Ag2Y2S2TeSe (P1); r²SCAN+rVV10 (remark: doubtful: it includes the strain energy of another functional's geometry); enthalpy of mixing ΔH_mix from the P21 end members YAgSSe and YAgSTe: 5.046 meV per atom